Relaxed structures from a DFT study of these cases:
- an O vacancy with added H near the interface of orthorhombic Hf0.5Zr0.5O2(100) on amorphous SiO2
- an O vacancy near the interface of orthorhombic Hf0.5Zr0.5O2(100) on amorphous SiO2

They can include metastable forms and reference structures, such as a clean host or a free molecule. Learned potentials proposed many of the starting structures, and made any amorphous part.

A periodic cell (HHf25O173Si37Zr25, charge +1), relaxed in r2SCAN:
261
Lattice="11.3069 0 0 0.0483 11.343 0 0 0 25.8547" pbc="T T T"
O 2.994 5.963 0.051
O 9.76 7.934 0.089
O 6.724 1.065 0.23
O 5.054 7.619 0.154
O 7.344 8.887 0.156
O 11.247 10.131 0.192
O 9.31 1.919 0.286
O 4.937 4.192 0.261
O 0.442 6.725 0.271
O 2.519 10.813 0.282
Hf 1.175 4.861 0.782
Hf 3.606 9.167 0.825
Zr 9.104 4.162 0.927
Zr 2.531 1.461 1.326
Hf 8.179 7.414 1.348
Zr 6.743 10.63 1.306
Hf 10.405 0.549 1.395
Hf 5.902 2.739 1.381
Zr 4.57 5.946 1.407
Zr 11.319 8.414 1.399
O 6.562 6.224 1.84
O 8.705 10.812 1.77
O 10.94 3.895 1.872
O 1.96 8.677 1.905
O 2.043 3.255 2.433
O 7.596 3.373 2.419
O 5.112 10.137 2.38
O 0.719 1.111 2.493
O 2.889 5.585 2.527
O 8.853 5.635 2.569
O 4.186 7.796 2.563
O 9.694 7.992 2.607
O 6.399 1.128 2.754
O 5.153 4.205 2.822
O 7.331 8.841 2.831
O 10.957 10.216 2.751
O 2.838 0.015 2.912
O 0.553 6.681 2.935
O 9.708 1.726 3.061
Zr 0.167 2.899 3.604
Zr 7.029 5.174 3.638
Zr 2.38 7.429 3.629
Zr 4.614 0.651 3.715
Zr 9.181 9.764 3.735
Hf 5.596 8.654 3.94
Hf 7.925 1.881 4.024
Hf 3.349 4.129 3.975
Hf 10.208 6.399 4.046
Hf 1.167 10.983 4.015
O 5.79 6.598 4.429
O 3.561 2.144 4.542
O 10.311 4.343 4.516
O 1.304 8.949 4.532
O 8.026 11.188 4.518
O 7.243 3.614 5.033
O 5.027 10.376 5.016
O 0.464 1.351 5.055
O 2.722 5.876 5.059
O 9.535 8.164 5.08
O 1.623 3.626 5.201
O 8.401 5.898 5.215
O 3.897 8.147 5.216
O 10.666 10.457 5.289
O 6.141 1.352 5.361
O 6.958 8.872 5.599
O 9.145 2.091 5.742
O 4.673 4.344 5.655
O 0.162 6.609 5.706
O 2.498 11.191 5.665
Zr 2.277 1.892 6.304
Zr 9.069 4.15 6.309
Zr 4.543 6.403 6.261
Zr 0.041 8.708 6.29
Zr 6.821 10.945 6.308
Hf 10.328 0.708 6.642
Hf 1.319 5.205 6.647
Hf 8.08 7.498 6.608
Hf 3.607 9.745 6.609
Hf 5.802 2.957 6.664
O 6.392 6.304 7.096
O 1.896 8.633 7.127
O 4.098 1.827 7.213
O 10.913 4.041 7.159
O 8.648 10.9 7.169
O 0.805 1.188 7.61
O 9.863 8.018 7.648
O 5.363 10.294 7.649
O 7.582 3.495 7.704
O 3.105 5.727 7.654
O 8.748 5.754 7.837
O 4.248 8.043 7.843
O 11.003 10.285 7.838
O 1.957 3.466 7.935
O 6.493 1.221 7.987
O 0.723 6.326 8.332
O 7.47 8.644 8.295
O 9.733 1.82 8.42
O 5.198 4.035 8.406
O 3.03 10.882 8.358
Zr 6.913 5.281 8.921
Zr 2.484 7.487 8.882
Zr 9.187 9.8 8.905
Zr 4.719 0.701 8.979
Zr 0.155 2.947 8.971
Hf 10.185 6.483 9.187
Hf 1.193 10.887 9.159
Hf 5.664 8.763 9.296
Hf 7.898 1.986 9.363
Hf 3.395 4.089 9.368
O 1.182 8.826 9.639
O 5.671 6.671 9.678
O 10.283 4.416 9.818
O 3.497 2.026 9.998
O 8.247 11.335 9.963
O 0.6 1.274 10.124
O 9.581 8.216 10.232
O 2.707 5.878 10.252
O 5.122 10.518 10.261
O 7.277 3.761 10.407
O 8.387 6.037 10.401
O 10.684 10.443 10.373
O 3.87 8.259 10.539
O 6.159 1.513 10.645
O 1.576 3.604 10.642
O 7.005 9.003 10.924
O 11.292 6.604 11.015
O 9.141 2.26 11.148
O 4.641 4.347 11.055
O 2.227 10.886 11.126
Zr 2.155 1.603 11.542
Zr 9.02 4.335 11.505
Zr 4.434 6.457 11.462
Zr 0.126 8.726 11.452
Hf 9.985 0.471 11.691
Zr 6.725 11.012 11.693
Hf 8.223 7.618 11.843
Hf 1.207 5.327 11.873
Hf 5.883 3.095 12.138
O 6.37 6.428 12.158
O 1.824 8.269 12.279
Hf 3.341 9.563 12.318
O 10.85 4.042 12.528
O 0.251 1.534 12.629
O 8.453 11.157 12.598
O 2.991 5.849 12.848
O 9.889 8.233 12.881
O 3.458 1.013 12.974
O 8.771 5.866 12.997
O 10.973 10.381 12.957
O 5.164 10.422 13.093
O 6.067 1.311 13.16
O 7.442 3.863 13.232
O 4.605 7.794 13.191
O 1.884 3.308 13.294
Si 0.264 2.925 13.436
O 7.276 8.354 13.521
O 4.518 3.458 13.597
Si 6.1 7.293 13.578
Si 4.78 0.529 13.802
O 0.785 5.895 13.799
Si 10.344 9.317 14.027
Si 7.818 5.202 14.159
O 2.699 9.902 14.178
Si 2.269 6.156 14.347
Si 3.151 3.533 14.418
O 6.503 6.084 14.628
O 0.317 8.749 14.818
O 11.029 2.718 14.893
O 9.209 9.607 15.136
O 2.876 4.915 15.198
O 2.546 7.478 15.204
Si 1.883 8.962 15.194
O 4.729 0.654 15.428
O 2.862 2.369 15.509
O 8.721 4.979 15.475
O 0.385 0.298 15.971
Si 11.092 1.774 16.206
Si 4.083 1.804 16.407
O 9.568 7.335 16.448
O 9.549 1.572 16.633
O 5.081 3.084 16.596
Si 9.248 8.924 16.621
Si 9.447 5.746 16.721
O 1.801 9.572 16.712
O 10.845 5.002 17.072
Si 0.557 10.51 17.156
O 0.599 2.629 17.308
O 7.521 2.978 17.433
O 7.819 9.097 17.408
O 10.467 9.685 17.392
Si 6.051 3.476 17.83
O 3.639 1.352 17.91
Si 8.775 2.123 17.935
Si 11.149 3.799 18.135
O 8.634 5.508 18.077
O 6.092 5.058 18.205
O 0.777 0.016 18.515
O 9.81 3.082 18.745
O 8.255 0.857 18.775
Si 7.149 8.841 18.881
Si 7.359 5.732 19.002
O 5.562 2.612 19.112
O 5.538 9.008 19.153
O 0.765 4.291 19.341
O 7.358 7.303 19.289
Si 4.232 1.734 19.393
O 1.542 6.79 19.732
O 0.717 9.269 19.908
O 7.897 9.842 19.904
Si 0.411 10.841 19.992
Si 8.61 11.276 20.057
O 4.618 0.381 20.167
O 10.173 11.082 20.282
O 7.521 4.965 20.41
Si 1.245 5.355 20.426
O 3.326 2.538 20.491
O 3.209 8.716 20.489
Si 1.685 8.178 20.554
Si 4.822 8.726 20.596
O 1.169 0.248 21.164
O 5.116 4.281 21.248
O 2.599 4.906 21.16
O 8.023 0.714 21.342
O 5.311 7.339 21.289
Si 3.634 3.755 21.548
O 0.149 5.568 21.609
Si 4.744 0.018 21.746
Si 6.646 4.507 21.679
O 5.291 9.836 21.689
O 1.1 7.963 22.061
O 7.292 3.148 22.243
Si 7.266 1.557 22.446
O 3.362 0.079 22.546
O 5.746 1.018 22.526
Si 1.795 0.409 22.63
O 6.602 5.661 22.826
Si 0.463 6.646 22.784
Si 5.578 6.916 22.827
O 1.601 1.889 23.245
O 3.578 3.442 23.156
O 4.191 6.546 23.564
O 10.444 6.82 23.685
O 6.265 8.131 23.677
O 1.171 10.747 23.724
O 8.061 1.308 23.841
O 1.656 6.166 23.759
Si 2.603 2.699 24.253
Si 2.906 6.841 24.524
O 2.77 8.379 25.006
H 4.888 4.178 25.152
Si 5.98 8.651 25.154
O 3.427 1.828 25.344
Si 7.914 1.887 25.313
O 1.775 3.662 25.259
Si 10.23 6.438 25.26
Si 1.111 10.988 25.308
O 10.644 4.785 25.472
O 5.268 10.066 25.538
O 7.402 3.392 25.626
O 0.616 1.12 25.835
O 8.621 5.915 25.782

A periodic cell (HHf25O173Si37Zr25, charge +1), relaxed in r2SCAN:
261
Lattice="11.3069 0 0 0.0483 11.343 0 0 0 25.8547" pbc="T T T"
O 8.641 5.858 0.025
O 2.942 6.047 0.09
O 11.23 10.123 0.086
O 6.693 1.064 0.18
O 5.033 7.629 0.156
O 7.325 8.87 0.213
O 9.282 1.878 0.299
O 0.194 6.407 0.342
O 2.497 10.8 0.297
O 4.885 4.162 0.374
Hf 3.596 9.128 0.868
Zr 9.085 4.083 0.994
Hf 1.437 4.959 1.161
Zr 11.297 8.415 1.204
Zr 2.536 1.409 1.331
Hf 5.863 2.791 1.341
Zr 4.684 5.848 1.293
Zr 6.759 10.681 1.283
Hf 10.412 0.538 1.393
Hf 8.224 7.404 1.378
O 10.97 3.882 1.752
O 1.908 8.453 1.807
O 8.731 10.76 1.752
O 6.604 6.228 1.855
O 7.638 3.353 2.415
O 5.206 10.104 2.401
O 0.757 1.084 2.496
O 2.042 3.254 2.483
O 3.035 5.508 2.503
O 8.87 5.616 2.614
O 4.173 7.833 2.601
O 9.852 7.923 2.551
O 6.436 1.087 2.743
O 11.007 10.178 2.677
O 7.435 8.73 2.913
O 2.923 11.225 2.892
O 9.734 1.714 3.039
O 5.251 4.128 2.955
O 0.688 6.299 2.954
Zr 0.183 2.873 3.593
Zr 2.416 7.369 3.638
Zr 4.658 0.598 3.692
Zr 7.058 5.147 3.663
Zr 9.231 9.714 3.708
Hf 5.63 8.611 3.944
Hf 7.935 1.848 4.019
Hf 3.435 4.068 4.012
Hf 10.274 6.333 4.029
Hf 1.19 10.939 3.998
O 3.572 2.071 4.526
O 10.328 4.28 4.504
O 5.819 6.565 4.455
O 1.305 8.87 4.465
O 8.083 11.143 4.506
O 0.482 1.326 5.035
O 2.778 5.827 5.048
O 9.57 8.116 5.043
O 5.047 10.34 5.021
O 7.278 3.579 5.051
O 1.663 3.582 5.222
O 8.464 5.852 5.238
O 3.924 8.108 5.233
O 6.177 1.311 5.349
O 10.712 10.415 5.264
O 6.975 8.84 5.632
O 9.168 2.048 5.736
O 4.694 4.291 5.703
O 0.21 6.571 5.698
O 2.49 11.128 5.661
Zr 2.297 1.845 6.303
Zr 9.093 4.106 6.323
Zr 4.575 6.375 6.279
Zr 0.067 8.664 6.278
Zr 6.853 10.901 6.302
Hf 10.352 0.67 6.63
Hf 1.357 5.161 6.647
Hf 8.111 7.457 6.601
Hf 3.638 9.713 6.611
Hf 5.84 2.908 6.68
O 6.425 6.266 7.102
O 1.918 8.594 7.109
O 4.125 1.776 7.203
O 10.944 4.013 7.156
O 8.678 10.864 7.162
O 0.824 1.154 7.601
O 9.893 7.983 7.63
O 7.613 3.461 7.719
O 3.131 5.694 7.66
O 5.395 10.264 7.655
O 4.272 8.013 7.848
O 11.029 10.249 7.829
O 1.985 3.427 7.941
O 8.772 5.721 7.851
O 6.52 1.189 7.992
O 0.748 6.293 8.332
O 7.503 8.605 8.305
O 9.757 1.792 8.411
O 5.227 3.991 8.42
O 3.052 10.848 8.356
Zr 6.937 5.253 8.931
Zr 2.503 7.459 8.883
Zr 9.21 9.771 8.903
Zr 4.743 0.67 8.982
Zr 0.175 2.921 8.971
Hf 10.211 6.452 9.187
Hf 1.214 10.858 9.156
Hf 5.692 8.737 9.298
Hf 7.925 1.958 9.372
Hf 3.419 4.061 9.372
O 1.203 8.798 9.637
O 5.692 6.644 9.678
O 10.302 4.39 9.818
O 3.522 1.999 9.998
O 8.279 11.31 9.963
O 0.621 1.248 10.118
O 9.604 8.188 10.228
O 2.727 5.855 10.254
O 5.144 10.492 10.267
O 7.296 3.736 10.418
O 8.408 6.013 10.409
O 10.709 10.417 10.37
O 3.889 8.236 10.538
O 1.598 3.579 10.641
O 6.185 1.485 10.655
O 7.029 8.986 10.926
O 11.312 6.581 11.017
O 9.168 2.241 11.147
O 4.658 4.327 11.062
O 2.251 10.866 11.125
Zr 2.175 1.58 11.541
Zr 9.037 4.318 11.512
Zr 4.45 6.439 11.463
Zr 0.143 8.703 11.455
Hf 10.006 0.449 11.685
Zr 6.739 10.99 11.708
Hf 8.242 7.599 11.844
Hf 1.231 5.307 11.875
Hf 5.899 3.075 12.148
O 6.386 6.424 12.157
O 1.84 8.253 12.283
Hf 3.358 9.543 12.328
O 10.87 4.031 12.518
O 0.272 1.519 12.625
O 8.471 11.148 12.598
O 3.009 5.845 12.853
O 9.899 8.225 12.884
O 3.473 1.006 12.98
O 8.783 5.852 13.005
O 10.99 10.367 12.954
O 5.175 10.414 13.111
O 6.081 1.298 13.175
O 7.453 3.853 13.24
O 4.617 7.791 13.188
O 1.897 3.306 13.291
Si 0.279 2.912 13.429
O 7.291 8.347 13.52
O 4.53 3.451 13.601
Si 6.112 7.291 13.576
Si 4.789 0.523 13.818
O 0.799 5.89 13.794
Si 10.349 9.315 14.029
Si 7.822 5.196 14.165
O 2.701 9.895 14.181
Si 2.278 6.158 14.35
Si 3.161 3.533 14.419
O 6.502 6.079 14.624
O 0.316 8.745 14.826
O 11.021 2.723 14.877
O 9.212 9.627 15.132
O 2.888 4.916 15.2
O 2.544 7.48 15.213
Si 1.88 8.966 15.204
O 4.728 0.659 15.444
O 2.861 2.37 15.506
O 8.708 4.994 15.493
O 0.362 0.318 15.968
Si 11.074 1.797 16.202
Si 4.081 1.819 16.416
O 9.535 7.368 16.453
O 9.529 1.614 16.627
O 5.079 3.103 16.58
Si 9.231 8.96 16.627
Si 9.425 5.779 16.735
O 1.789 9.595 16.715
O 10.828 5.04 17.07
Si 0.546 10.538 17.159
O 0.585 2.662 17.294
O 7.505 3.03 17.445
O 7.804 9.154 17.413
O 10.458 9.712 17.398
Si 6.03 3.534 17.816
O 3.63 1.402 17.926
Si 8.758 2.166 17.931
Si 11.141 3.833 18.124
O 8.623 5.553 18.099
O 6.071 5.124 18.155
O 0.77 0.067 18.504
O 9.805 3.114 18.742
O 8.225 0.895 18.758
Si 7.134 8.903 18.893
Si 7.322 5.783 18.99
O 5.518 2.719 19.118
O 5.535 9.118 19.198
O 0.772 4.341 19.312
O 7.306 7.355 19.271
Si 4.2 1.827 19.41
O 1.458 6.887 19.684
O 7.925 9.877 19.912
O 0.688 9.373 19.953
Si 0.4 10.948 19.998
Si 8.595 11.335 20.05
O 4.619 0.491 20.197
O 10.163 11.2 20.28
O 7.447 5.012 20.396
Si 1.242 5.434 20.372
O 3.27 2.626 20.494
Si 1.65 8.249 20.541
O 3.18 8.766 20.465
Si 4.787 8.819 20.625
O 2.64 5.05 21.06
O 1.151 0.389 21.155
O 7.977 0.768 21.321
O 5.088 4.281 21.344
O 5.292 7.434 21.311
Si 3.567 3.844 21.565
O 0.168 5.589 21.585
Si 6.625 4.555 21.702
O 5.179 9.934 21.744
Si 4.709 0.142 21.781
O 1.083 8.001 22.049
O 7.324 3.215 22.246
Si 7.268 1.624 22.446
O 3.329 0.328 22.562
Si 1.747 0.576 22.634
O 5.747 1.101 22.565
O 6.601 5.737 22.818
Si 0.454 6.677 22.756
Si 5.56 6.976 22.838
O 3.36 3.583 23.159
O 1.435 2.012 23.309
O 4.168 6.613 23.573
O 10.422 6.828 23.64
O 6.263 8.176 23.699
O 1.195 10.823 23.686
O 8.088 1.349 23.821
O 1.625 6.216 23.762
Si 2.425 2.879 24.31
Si 2.878 6.875 24.528
H 11.143 4.164 24.833
O 10.264 4.562 24.99
O 2.72 8.412 25.018
Si 10.132 6.334 25.172
Si 5.974 8.667 25.182
Si 7.899 1.894 25.299
O 1.565 3.834 25.33
Si 1.119 11.01 25.272
O 3.244 1.951 25.367
O 7.399 3.391 25.648
O 5.248 10.071 25.568
O 0.594 1.113 25.848
O 9.727 7.905 25.824

A periodic cell (HHf25O173Si37Zr25, charge +1), relaxed in r2SCAN:
261
Lattice="11.3069 0 0 0.0483 11.343 0 0 0 25.8547" pbc="T T T"
O 0.703 1.219 0.037
O 9.71 7.991 0.024
O 2.914 6.006 0.128
O 5.045 7.543 0.12
O 11.272 10.269 0.123
O 6.741 1.042 0.189
O 7.317 8.841 0.187
O 9.322 1.909 0.292
O 0.388 6.809 0.272
O 4.651 3.932 0.516
O 2.563 10.855 0.478
Hf 3.606 9.052 0.816
Hf 1.088 4.992 0.922
Zr 2.523 1.964 1
Zr 9.105 4.146 0.951
Zr 4.645 5.758 1.291
Zr 11.285 8.581 1.252
Zr 6.799 10.644 1.269
Hf 5.934 2.754 1.402
Hf 8.219 7.388 1.378
Hf 10.476 0.631 1.464
O 8.764 10.798 1.747
O 10.916 3.731 1.837
O 6.602 6.133 1.804
O 1.899 8.486 1.826
H 2.708 10.925 2.199
O 2.027 3.466 2.429
O 5.268 10.18 2.436
O 0.955 1.108 2.539
O 7.721 3.346 2.458
O 8.899 5.637 2.571
O 4.201 7.914 2.551
O 9.849 7.955 2.574
O 3.203 5.622 2.661
O 10.986 10.259 2.724
O 6.43 1.133 2.752
O 0.685 6.226 2.907
O 7.419 8.729 2.878
O 5.297 4.051 3.01
O 9.799 1.645 3.127
O 2.928 10.807 3.144
Zr 0.254 2.898 3.63
Zr 2.432 7.387 3.596
Zr 4.669 0.618 3.696
Zr 7.059 5.146 3.663
Zr 9.201 9.723 3.727
Hf 5.61 8.646 3.941
Hf 7.959 1.865 4.036
Hf 3.428 4.116 4.034
Hf 10.295 6.339 4.024
Hf 1.09 10.959 4.112
O 5.81 6.579 4.433
O 3.479 2.038 4.466
O 10.32 4.274 4.515
O 1.201 8.823 4.488
O 8.034 11.145 4.5
O 5.017 10.375 5.048
O 0.434 1.358 5.107
O 7.274 3.594 5.075
O 2.729 5.862 5.112
O 9.547 8.126 5.055
O 1.671 3.595 5.232
O 8.459 5.864 5.214
O 3.906 8.13 5.203
O 6.144 1.334 5.329
O 10.663 10.427 5.301
O 6.957 8.856 5.625
O 4.671 4.298 5.718
O 0.155 6.546 5.727
O 2.419 11.123 5.732
O 9.123 2.045 5.779
Zr 2.285 1.852 6.327
Zr 9.093 4.126 6.322
Zr 4.553 6.394 6.274
Zr 0.051 8.648 6.293
Zr 6.829 10.923 6.306
Hf 8.096 7.463 6.592
Hf 3.62 9.72 6.622
Hf 10.327 0.688 6.679
Hf 5.844 2.923 6.686
Hf 1.352 5.172 6.668
O 6.411 6.258 7.09
O 1.911 8.579 7.116
O 4.119 1.772 7.188
O 10.938 3.997 7.169
O 8.652 10.864 7.174
O 0.818 1.162 7.642
O 9.868 7.983 7.644
O 7.612 3.469 7.736
O 3.137 5.694 7.692
O 5.385 10.269 7.665
O 8.764 5.726 7.843
O 4.267 8.017 7.835
O 11.012 10.252 7.845
O 1.98 3.432 7.947
O 6.509 1.199 7.979
O 0.738 6.298 8.346
O 7.486 8.595 8.304
O 9.747 1.787 8.441
O 5.222 3.981 8.428
O 3.044 10.841 8.377
Zr 6.928 5.259 8.929
Zr 2.497 7.466 8.891
Zr 9.191 9.768 8.909
Zr 4.732 0.674 8.985
Zr 0.172 2.924 8.986
Hf 10.196 6.456 9.194
Hf 1.199 10.863 9.169
Hf 5.682 8.74 9.297
Hf 7.907 1.967 9.376
Hf 3.412 4.075 9.373
O 1.188 8.799 9.642
O 5.671 6.644 9.674
O 10.29 4.391 9.829
O 3.502 2 9.993
O 8.251 11.31 9.96
O 0.596 1.248 10.145
O 9.595 8.188 10.237
O 2.708 5.86 10.267
O 5.134 10.495 10.27
O 7.282 3.743 10.426
O 8.395 6.016 10.406
O 10.691 10.415 10.379
O 3.879 8.241 10.532
O 6.166 1.493 10.639
O 1.585 3.58 10.646
O 7.02 8.984 10.923
O 11.295 6.579 11.029
O 4.646 4.333 11.061
O 2.234 10.868 11.13
O 9.144 2.239 11.16
Zr 2.163 1.584 11.545
Zr 9.027 4.317 11.516
Zr 4.436 6.443 11.464
Zr 0.137 8.702 11.462
Hf 10.005 0.452 11.693
Zr 6.742 10.993 11.694
Hf 8.235 7.602 11.848
Hf 1.215 5.303 11.882
Hf 5.891 3.081 12.137
O 6.375 6.427 12.155
O 1.841 8.253 12.28
Hf 3.354 9.552 12.321
O 10.851 4.022 12.543
O 0.263 1.513 12.641
O 8.47 11.134 12.596
O 3.002 5.83 12.856
O 9.892 8.226 12.893
O 3.474 0.995 12.969
O 8.77 5.855 13.002
O 10.99 10.366 12.962
O 5.18 10.409 13.1
O 6.086 1.298 13.151
O 7.438 3.856 13.242
O 4.607 7.793 13.183
O 1.88 3.299 13.296
Si 0.264 2.902 13.449
O 7.283 8.347 13.524
O 4.515 3.438 13.59
Si 6.101 7.293 13.573
Si 4.799 0.521 13.797
O 0.792 5.884 13.802
Si 10.352 9.313 14.037
Si 7.806 5.2 14.16
O 2.707 9.891 14.177
Si 3.151 3.522 14.414
Si 2.276 6.141 14.35
O 6.487 6.08 14.623
O 0.326 8.735 14.82
O 11.015 2.683 14.9
O 2.879 4.899 15.203
O 2.56 7.465 15.201
Si 1.893 8.946 15.19
O 9.228 9.632 15.151
O 4.755 0.669 15.42
O 2.849 2.348 15.491
O 8.699 4.999 15.483
O 0.384 0.281 16.006
Si 11.06 1.744 16.22
Si 4.094 1.824 16.381
O 9.563 7.36 16.43
O 5.049 3.146 16.533
O 9.512 1.533 16.634
Si 9.252 8.946 16.638
Si 9.436 5.775 16.714
O 1.821 9.547 16.71
O 10.822 4.998 17.04
Si 0.589 10.486 17.179
O 0.548 2.608 17.328
O 7.496 3.06 17.311
O 7.824 9.129 17.431
O 10.49 9.675 17.415
Si 6.038 3.576 17.74
O 3.678 1.379 17.888
Si 8.692 2.158 17.877
Si 11.088 3.799 18.114
O 6.101 5.158 18.115
O 8.649 5.586 18.094
O 0.932 11.288 18.549
O 8.055 0.952 18.731
O 9.731 3.101 18.703
Si 7.106 8.898 18.894
O 5.558 2.753 19.046
Si 7.343 5.797 18.979
O 5.489 9.065 19.159
Si 4.266 1.833 19.349
O 0.687 4.305 19.324
O 7.315 7.361 19.312
O 1.32 6.873 19.675
O 7.828 9.928 19.909
Si 8.469 0.039 19.993
Si 0.336 10.904 20.005
O 4.746 0.527 20.149
O 0.531 9.318 20.102
O 10.098 11.254 20.058
O 3.296 2.63 20.396
O 7.481 4.994 20.369
Si 1.17 5.411 20.358
O 3.098 8.737 20.374
Si 1.578 8.207 20.561
Si 4.706 8.781 20.571
O 2.616 5.061 20.962
O 0.987 0.338 21.224
O 5.082 4.343 21.204
O 8.029 0.804 21.323
O 5.195 7.407 21.289
Si 3.575 3.873 21.433
Si 6.606 4.561 21.648
O 0.151 5.519 21.622
Si 4.718 0.131 21.723
O 5.082 9.901 21.688
O 1.159 7.889 22.104
O 7.233 3.204 22.231
O 3.298 0.398 22.391
Si 7.262 1.615 22.447
Si 1.728 0.594 22.618
O 5.775 1.004 22.58
O 6.566 5.733 22.772
Si 0.472 6.585 22.801
Si 5.51 6.959 22.812
O 3.405 3.619 23.035
O 1.415 2.078 23.196
O 4.143 6.559 23.577
O 10.437 6.791 23.673
O 6.219 8.167 23.658
O 8.103 1.4 23.819
O 1.627 6.08 23.812
O 1.338 10.889 23.79
Si 2.525 2.83 24.143
Si 2.866 6.816 24.552
O 3.332 1.735 25.024
O 2.724 8.375 24.991
Si 5.967 8.613 25.165
Si 7.926 1.897 25.315
Si 10.215 6.464 25.256
Si 1.241 11.095 25.372
O 1.882 3.613 25.468
O 10.693 4.818 25.527
O 5.234 10.01 25.575
O 7.396 3.395 25.682
O 8.648 5.912 25.783
